DFT results

- glassy In0.59Si0.22Sn0.19O1.7: r2SCAN+rVV10 (remark: a learned potential made the glass) volumetric mass density 5.913 g cm⁻³, Young modulus 97.5 GPa, mean cationic coordination number ⟨CN⟩ 5.31, average bond length 2.052 angstrom, ΔEf -2.05 eV atom⁻¹